Simulation summary

* amorphous SiO2 with 4.1 F per nm², etch step (*O)3SiF + CF2(g) → (*O)2SiF-CF2-*O (CF2 inserting into the Si-O back bond), at a site with one Si that starts bonded to F at 1.56, O at 1.61, O at 1.62 and O at 1.64 Å, whose 1.62 Å bond breaks, 1.45 nm² cell: transition-state theory on HSE06-D3(BJ)//r2SCAN+rVV10 with a ωB97M-V cluster correction (remark: r2SCAN+rVV10 missed its lab check on barriers; one patch of a glass that a learned potential made; one site of one small amorphous model; the surface is metastable, as it has a lower form) log10 of the rate of crossing the barrier in s⁻¹ (from the gas at 1 Torr, per free site, 25 °C) -10.8, log10 of the rate of crossing the barrier in s⁻¹ (from the gas at 1 Torr, per free site, 250 °C) -5.8, log10 of the rate of crossing the barrier in s⁻¹ (from the gas at 1 Torr, per free site, 600 °C) -3.0, log10 of the rate constant of crossing the barrier in s⁻¹ (from the adsorbed state, 25 °C) -4.1, log10 of the rate constant of crossing the barrier in s⁻¹ (from the adsorbed state, 250 °C) 2.4, log10 of the rate constant of crossing the barrier in s⁻¹ (from the adsorbed state, 600 °C) 5.8